Computed values

CdF₄Fe in C2/c, start: HSE06; spin-polarised G0W0 from HSE06 (with PBE+U's spin-orbit coupling added); SOC-corrected G₀W₀ bandgap (HSE06 starting point): 3.82 eV; conduction-band-edge exchange splitting ΔE_ex (G₀W₀/HSE06 + SOC): 0.21 eV; onset of unoccupied d states measured from E_C (G0W0+SOC, HSE06 starting point): 2.61 eV
Cl₃Li₅O in P4/mmm; DFT (r2SCAN); ρ_calc: 2.06 g/cm3; E_hull (compound itself excluded from the hull): 14 meV/atom; atomisation energy per atom: 3.65 eV/atom
Li₃O₂Tl in R3̄m; r²SCANh; computed energy band gap: 2.44 eV
C₄ScTi₃ in Pm3̄m; DFT (PBE); magnetization M: 0.00 μB/atom
GdPd6Ag in Fm-3m; DFT (r2SCAN) (remark: the magnetic order is undecided); magnetization M: 0.00 μB/atom
K₄Mo₃O₂₇Re₆ in P3m1; DFT (r2SCAN); volume per atom: 12.6 Å3/atom
FHNiO in Pmn2₁; PBE+U; enthalpy of formation: -1.67 eV/atom
wurtzite BeO in P63mc; r²SCAN, harmonic; min ω_opt(Γ) (r2SCAN, < 0 if imaginary): 340 cm^-1; r2SCAN maximum zone-center phonon frequency without the nonanalytic correction: 897 cm^-1; ω_min at cell-doubling q-points (r2SCAN, negative if imaginary): 240 cm^-1; largest imaginary phonon frequency (r2SCAN, given as negative, 0 if none): 0 cm^-1; highest lattice vibrational frequency from the r2SCAN meta-GGA: 1112 cm^-1; mean phonon wavenumber at the r²SCAN level: 630 cm^-1; vs observed: highest zone-centre phonon = 1097 cm⁻¹ (bromellite, Raman)